Calculated properties

isolated Na atom on free-standing monolayer 1H-MoS₂ stretched biaxially by 2%, with two closest-spaced S vacancies on opposite faces | HSE06+rVV10 on r2SCAN+rVV10 geometries (remark: the same calculation in r2SCAN+rVV10 missed its lab check) | adsorption energy at the most stable site, relative to the isolated atom (positive = bound) 2.71 eV | energy of the transition state for crossing the sheet, with the free atom as zero 1.30 eV | lowest-energy-site energy with respect to an adatom on the pristine monolayer -0.88 eV | ΔETS for passing through the sheet (ref. adatom on pristine sheet) 3.13 eV
gas-phase bond fission of SnH₃I yielding SnH₃ + I | B2GP-PLYP-D3(BJ)//ωB97X-D3(BJ) (remark: not checked against measurements) | bond dissociation energy D_0 2.80 eV
CpH adsorbed on hydroxylated α-Al2O3(0001), with 15.3 bridging OH per nm², undissociated, 0.73 molecules/nm² | RPBE-D3//r2SCAN+rVV10 (remark: not checked against measurements) | adsorption energy (negative if bound) -0.57 eV
H in place of one Ir atom in the top plane of the Ir(111) surface, H sits at the side of the vacancy, whose formation is included | RPBE on rescaled rev-vdW-DF2 geometries (remark: the same calculation in rev-vdW-DF2 missed its lab check on pure metals) | substitution energy (H taken from gaseous ½ H2, Ir returned to solid Ir) 1.07 eV | segregation energy ΔE_seg referenced to a like site 4.4 Å beneath the surface (negative values favour this site) -0.95 eV
a-GaZnO (Ga:Zn = 1:1), Ga atom (bonded to 4 O at 1.82 to 1.89 Å) (the 3rd highest in coupling of 3 such), non-defective cell, melt-quench realization 1 | DFT-r2SCAN (remark: such values missed their lab check; a learned potential made the glass) | ⁷¹Ga QCC (C_Q) -17.3 MHz | quadrupole asymmetry parameter η 0.77
amorphous Ta₂O₅ with 4.7 OH/nm², reaction O-H* + Ru(EtCp)2 → O-Ru(EtCp)* + EtCpH (Ru(EtCp)2 = bis(ethylcyclopentadienyl)ruthenium) at a full inhibitor layer of butanethiol (bound by BuSH + OH* → C4H9S* + H2O; 3.1 per nm²), less one molecule per cell,, lateral cell area 1.27 nm², under 10 Pa of gas | transition-state theory on ωB97M-V//r2SCAN+rVV10 (remark: not checked against measurements; one patch of a glass that a learned potential made; the slab has a lower form; with estimated vibrations) | Ea for desorption of the gaseous product (Arrhenius, 250 °C) 1.18 eV | log10 of the rate coefficient for desorption of the gaseous product in s⁻¹ at 250 °C 8.3
solid Al(C13H35N3Si3)Cl (C13H35N3Si3 has SMILES C[Si](C)(C)[N-]CCN(CC[N-][Si](C)(C)C)[Si](C)(C)C), 4 formula units per primitive cell of the P21/c molecular crystal | rev-vdW-DF2 | density 1.165 g/cm^3 | lattice repeat distance along the unique axis 10.135 Å
bilayer of MoSSe (S-Mo-Se from the bottom) on MoSe2 sliding from AbA BcB to AbA CaC stacking, site order bottom to top, uppercase = anion, coherently strained layers | rev-vdW-DF2 (remark: not checked against measurements) | lattice parameter a 3.259 Å | change in the electrostatic potential offset (upper vacuum plateau minus lower) 133.5 mV | switchable 2D polarization (half the absolute change in out-of-plane dipole moment per unit area) 0.591 pC/m
bixbyite Y₂O₃, H-on-O substitution | DD-RSH-CAM | nearest-neighbor H-Y distance (charge state +1) 2.35 Å | displacement of H from the lattice site in charge state +1 0.05 Å | nearest-neighbor H-Y distance (charge state -1) 2.29 Å | displacement of H from the lattice site in charge state -1 2.33 Å
dissociative attachment process e + GeBr₂I₂ → Br⁻ + GeBrI₂ in the gas phase | r2SCAN-D4//ωB97X-D3(BJ) (remark: not checked against measurements) | thermochemical threshold Eth(0 K) -0.44 eV
the reaction RhCl(PF3)2* → Rh(PF3)2* + Cl* on Rh(111) precovered with 12.7 H per nm², 1.57 nm² cell | rev-vdW-DF2 | r(Rh···Cl) of the scissile bond in the transition structure 3.09 Å | TS imaginary mode frequency with a frozen slab (absolute value) 53 1/cm | net charge on the adsorbate at the saddle point (Bader partitioning) -0.30 e | zero-point energy correction to the forward activation energy -0.01 eV
inward diffusion of H at the Si-terminated CoSi2(111) surface, the most weakly bound atom of an adsorbed layer of 10.1 H atoms/nm² (5 per cell), with the others left on the surface, from its most stable site on the surface to that up to 2.58 Å deep, no tunneling | r2SCAN+rVV10 + harmonic transition-state theory on rescaled rev-vdW-DF2 geometries and vibrations (remark: not checked against measurements; the thin clean slab is slightly more stable with its upper planes slid; rough, as the saddle is mainly a motion of other atoms; the saddle leads to a state with another adatom moved) | log₁₀(k/s⁻¹) at 200 °C -7.0 | log₁₀(k/s⁻¹) at 300 °C -3.5 | log₁₀(k/s⁻¹) at 400 °C -1.0